## SnNa₂H₅F [I4mm, no. 107]
DFT-HSE06 results
theoretical band gap: 1.29 eV

## KNaPuCl6 [Cm], +1% biaxial strain in the (001) plane
DFT-HSE06 results
theoretical band gap: 3.22 eV

## K2GaBSe4 [Ama2]
DFT-HSE06 results
theoretical band gap: 1.68 eV

## MgPb₃Se₄ [I4/mmm, no. 139]
GW (G₀W₀@r2SCAN) results
theoretical band gap: 1.01 eV

## C₁₄H₁₆Cl₂N₂O₆ [P1̄, no. 2]
optPBE-vdW results
theoretical band gap: 1.46 eV

## AlPd₃ [I4/mmm, no. 139]
rSCAN results
theoretical band gap: 0.00 eV

## VSn4Te10 [P-3m1], -3% uniaxial strain along [11-20]
r2SCAN+D3(BJ) results
remark: doubtful: it relaxed to a cell whose proportions differ from the given one's by over 8%
theoretical band gap: 0.00 eV

## CdV₅C₂ [Immm, no. 71]
HSEsol results
theoretical band gap: 0.00 eV

## Sc6SnGeN [F-43m]
PBEsol+SOC results
theoretical band gap: 0.00 eV

## PbNa₂SiSe₄ [I4̄2m, no. 121]
rVV10 results
theoretical band gap: 1.86 eV

## NbSeTe [P1]
optPBE-vdW results
theoretical band gap: 0.00 eV

## SiBr₄ [I4̄3m, no. 217]
HSE06+D3 results
theoretical band gap: 5.60 eV

## CdVBr₄ [C2/m, no. 12], 120° spin spiral
HSE06+D3(BJ) results
theoretical band gap: 2.82 eV

## Au₄In₂SbAs [I4/mmm, no. 139]
DFT-r2SCAN results
theoretical band gap: 0.00 eV

## Ge3Sn2SeTe4 [Imm2]
DFT-r2SCAN results
remark: doubtful: the gap is so narrow that the bands may be crossed or inverted
theoretical band gap: 0.11 eV

## Ni₃Ru₃Ge₂Si₂ [Cm, no. 8], cell parameters taken from Co₃Ni₃Ge₂Si₂
DFT-HSE06 results
theoretical band gap: 0.00 eV

## Y4RuNi3 [I4/mmm], +1.5% biaxial strain in the (001) plane
r2SCAN+SOC results
theoretical band gap: 0.00 eV

## Cd₄SSe₂Te [Amm2, no. 38]
DFT (LDA) results
theoretical band gap: 0.00 eV

## MnCrAs₂ [Pmn2₁, no. 31], -0.5% biaxial strain parallel to (100)
DFT-HSE06 results
remark: doubtful: it relaxed to a cell whose proportions differ from the given one's by over 8%
theoretical band gap: 0.00 eV

## Sn₂ZnBeAs₄ [I4̄2m, no. 121]
DFT (LDA) results
remark: doubtful: the gap is so narrow that the bands may be crossed or inverted
theoretical band gap: 0.04 eV

## YNaO₂ [P6₃/mmc, no. 194], at a pressure of 10 GPa
DFT-HSE06 results
theoretical band gap: 5.84 eV

## PtRu₂W [Amm2, no. 38]
WC results
theoretical band gap: 0.00 eV

## B5PAs3Sb [R3m]
DFT-HSE06 results
theoretical band gap: 1.09 eV

## CdCaOS [P6₃mc, no. 186]
DFT-r2SCAN results
theoretical band gap: 2.23 eV